We ran transition-state theory on r2SCAN+rVV10 on the reaction Ru(tmm)(CO)3 → Ru(tmm)(CO)2* + CO (Ru(tmm)(CO)3 = tricarbonyl(trimethylenemethane)ruthenium) at a full inhibitor layer of 1,2,4-triazole (bound by triazole + OH* → C2H2N3* + H2O; 3.4 per nm²), less one molecule per cell, on amorphous SiO2 with 4.1 OH per nm² (1.45 nm² cell, gas at 10 Pa) (remark: not checked against measurements; one patch of a glass that a learned potential made; the slab has a lower form; with estimated vibrations) and found that its lg(r_net / s⁻¹) per site, competing pathways excluded, T = 150 °C is -18.1, its lg(r_net / s⁻¹) per site, competing pathways excluded, T = 250 °C is -15.0 and its lg(r_net / s⁻¹) per site, competing pathways excluded, T = 350 °C is -12.8. When the reaction Mo(cht)(CO)2* + H2 → MoH(CO)2(cht·H)* on a-Si3N4 with 4.3 NH2 and 4.3 NH groups per nm² after chemisorption of Mo(cht)(CO)3 as Mo(cht)(CO)2* with loss of CO (10 Pa gas pressure, 1.16 nm² cell) is calculated with transition-state theory on ωB97M-V//r2SCAN+rVV10 (remark: not checked against measurements; a lower path may exist; its edge-sharing tetrahedra may be unusually reactive; one patch of a glass that a learned potential made; the product can fall back, so it assumes a further step that takes 1 s; the slab has a lower form), the lg(r_net / s⁻¹) per site, competing pathways excluded, T = 150 °C is -15.0, the lg(r_net / s⁻¹) per site, competing pathways excluded, T = 250 °C is -14.2, the lg(r_net / s⁻¹) per site, competing pathways excluded, T = 350 °C is -13.7 and the lg(r_net / s⁻¹) per site, competing pathways excluded, T = 450 °C is -13.3.